## monoclinic zirconium dioxide (P21/c), Cl(O)-F(i) associate, S = 1/2 center of charge -1 and roughly C1 symmetry, on the O site coordinated by 3 Zr at 2.09 Å on average
PBEsol on HSE06 geometries results
integrated spin density summed over all Cl sites: 0.01 electrons
integrated spin density summed over all F sites: 0.01 electrons
integrated spin density summed over all O sites: 0.29 electrons
integrated spin density summed over all Zr sites: 0.69 electrons

## amorphous gallium zinc oxide with an atomic Ga:Zn ratio of 1:2, Zn atom (bonded to 4 O at 1.90 to 2.09 Å), undefected host, quenched structure no. 7
r2SCAN results
remark: such values missed their lab check; a learned potential made the glass
C_Q (e²qQ/h) of ⁶⁷Zn: 36.6 MHz
asymmetry parameter of the nuclear quadrupole interaction: 0.17

## c-silicon, Bi(Si)-Zn(Si) associate, charge 0, spin 1/2, about Cs symmetry, nucleus: Si with 3 Si at 2.33 to 2.35 Å and 1 Bi at 2.63 Å, 6.25 Å from the atom with the most spin
PBEsol on HSE06 geometries results
remark: probably depends on the cell's size
site spin magnetisation (Voronoi-cell integration): 0.019 electrons

## Ga on As's site near the interface of Al2O3 on cation-terminated In0.5Ga0.5As(001), 0.7 Å into the In0.5Ga0.5As from interface 2, the lower cation-terminated (001) face of In0.5Ga0.5As against Al2O3, at a site bonded to 2 Ga + 2 In
r2SCAN results
remark: one site in one model; includes a wider rearrangement of the stack; not converged with the cell's size; its depth differs with its charge; the same calculation in HSE06 missed its lab check
spacing of the (q/q−1) and (q+1/q) charge transition levels, U_eff = ε(q/q−1) − ε(q+1/q), at q = -1: -0.26 eV

## cubic BN (boron nitride) (F-43m), B recoil, PKA bonded to 4 N, 184-atom supercell, T = 0 K, recoil about 3° off [111] and 3° from the direction to a bonded neighbor, impact parameter 0.1 Å with the N atom 1.6 Å ahead
r2SCAN molecular dynamics results
remark: not checked against measurements
stored energy E_stored of the relaxed displacement damage from a primary knock-on atom of 39.1 eV: 14.63 eV
stored energy E_stored of the relaxed displacement damage from a primary knock-on atom of 42.8 eV: 14.63 eV

## subsurface P_i at the Si/Ti-terminated C54-TiSi2(131) surface, lattice constants a < b < c, 1.4 P per nm², energetically preferred site at 2.15–4.3 Å depth
RPBE on rescaled rev-vdW-DF2 geometries results
remark: the same calculation in rev-vdW-DF2 missed its lab check on pure metals; metastable, as a structure with a displaced host atom lies over 1 eV lower
phosphorus absorption energy (gas reference: PH3 minus 3/2 H2, negative for exothermic uptake): 2.74 eV
energy relative to the adsorbed state P*: 4.10 eV

## HfO2 (Pca21), Ti on Hf's site next to Y on Hf's site, charge 0, spin 1/2, about C1 symmetry, nucleus: Hf with 7 O at 2.03 to 2.25 Å, 2.25 Å from the atom with the most spin
PBEsol on HSE06 geometries results
remark: hardly checked against measurements for such a metal; a lower, rearranged state exists; the electron may be partly the host's own; the isotropic part lacks core polarization
¹⁷⁷Hf Fermi contact hyperfine interaction: -8.46 MHz
¹⁷⁷Hf anisotropic hyperfine parameter b (A∥ = a + 2b): 0.34 MHz

## oxidation of the Ge–Si bond in GeH(SiH3)2-SiH3 (a cluster model of SiGe) by aqueous H2O2 in the presence of HF, microsolvated by 3 additional waters, 1 M etchant with its components preassociated, oxidation via a stepwise route
ωB97M-V/SMD//B3LYP-D4 results
remark: this method missed its lab check
electronic energy ΔE of the prereaction complex referenced to the free reactants: -22.2 kJ/mol
electronic energy of the intermediate before bond cleavage, relative to separated reactants: 54.6 kJ/mol
electronic energy of the second transition state relative to the separated reactants (Ge-O forms, Ge-Si breaks, O-O breaks and 2 H transfers): 77.5 kJ/mol
electronic energy of the exit-channel complex relative to the separated-reactant asymptote: -445.4 kJ/mol

## LiNbO3 (R3c), LiNbO3-type structure, in biaxial tension in (11-20), equal strains in the plane, free along its normal
r2SCAN results
relative volume change at 0.8% biaxial strain: 1.1 %
relative volume change at 2% biaxial strain: 2.8 %
relative volume change at 4% biaxial strain: 5.8 %
relative volume change at 6% biaxial strain: 9.0 %

## Si–O bond cleavage in SiF3-OAl(OH)2(H2O) (aluminum silicate cluster model) by OH⁻ in aqueous solution, associative attack at 1 molar etchant, with 3 more water molecules included explicitly
LC-ωPBE-D3(BJ)/SMD//B3LYP-D4 results
remark: this method missed its lab check; no saddle was found, so a constrained structure stands in for it; includes the metal's uptake of water; the metal may hold too few waters; forms with a further bridge, which can be much lower, were left out
G(TS4) − G(separated reactants) for Si-O cleavage at 25 °C: -33.5 kJ/mol

## Si(GeH3)(OH)2-GeH3 cluster model of SiGe at the third transition state of silicon–germanium bond scission by OH⁻ in water, 2 further explicit waters, etchant at 1 mol/L, associative path; at this point: H transfer
ωB97M-V/SMD//B3LYP-D4 results
net atomic charge of the silicon centre from intrinsic atomic orbitals: 1.58 e
IAO partial charge of the leaving germanium atom: -0.11 e

## HfO2/SiO2 on Si0.75Ge0.25(001) strained to Si, O atom (bonded to 2 Si at 1.64 Å with an angle of 138°; 2.5 Å from the defect's centre; 0.1 Å into the Si0.75Ge0.25 from the Si0.75Ge0.25/SiO2 interface at the channel's lower face) at interstitial H (charge 0; spin moment 1 μB; 1.4 Å into the amorphous SiO2 from the Si0.75Ge0.25/SiO2 interface at the channel's lower face) in a stack
PBEsol ΔSCF on HSE06 geometries results
remark: atoms' shifts narrowly missed their lab check; one small model of the interface; the alloy is an ordered stand-in
O 1s ΔBE, initial-state part (with defect minus without, same atom): 0.05 eV
final-state contribution to the O 1s core-level shift relative to the same atom without the defect: -0.07 eV

## Sr+Zr co-substituted rocksalt AlN (cation-site fractions: 8.33% Sr, 8.33% Zr), stress-free, Al40Sr4Zr4N48 SQS supercell, one configuration
HSE06 on r2SCAN+rVV10 geometries results
remark: this method missed its lab check
computed band gap (counting any defect levels): 3.2 eV

## formation of RhH(Me-amd)(SH)(CO)2 from Rh(Me-amd)(CO)2 and H2S by gas-phase oxidative addition, Me-amd: N,N'-dimethylacetamidinate
PBE0-D3(BJ)//ωB97X-D3(BJ) results
remark: the same calculation in ωB97M-V missed its lab check on activation energies
enthalpic barrier at 298 K from infinitely separated reactants along the singlet reaction path: 60.0 kJ/mol

## GeO2 on Ge(001), O atom (bonded to 2 Ge at 1.76 to 1.77 Å with an angle of 154°; 1.8 Å from the defect's centre; 0.5 Å into the Ge from the interface) at a Ge dangling bond (backed by two Ge and one O) (charge 0; spin moment 1 μB; 0.8 Å into the Ge from the interface) in a stack
r2SCAN ΔSCF on HSE06 geometries results
remark: atoms' shifts narrowly missed their lab check; one small model of the interface; the mean of any spin-split line
O 1s binding energy shift with respect to the same atom without the defect: -0.08 eV

## reaction of adsorbed RhCl(PF3)2 with adsorbed Al to give adsorbed Rh(PF3)2 and adsorbed AlCl on Rh(211) pre-covered with 5.6 Al atoms per nm², slab area 1.78 × 10⁻¹⁴ cm² per cell
harmonic transition-state theory on r2SCAN+rVV10//rev-vdW-DF2 results
remark: the same calculation in rev-vdW-DF2 missed its lab check on clean surfaces' barriers; an adsorbed state may be short-lived; it may split as it lands; the slab's lower magnetic state isn't used; may be too fast, as any rise to the separated fragments isn't counted
log10 of the forward rate coefficient in s⁻¹ per surface site at 200 °C, for unit coverages of the reactants: 12.4
log10 of the forward rate coefficient in s⁻¹ per surface site at 300 °C, for unit coverages of the reactants: 12.4
log10 of the forward rate coefficient in s⁻¹ per surface site at 400 °C, for unit coverages of the reactants: 12.5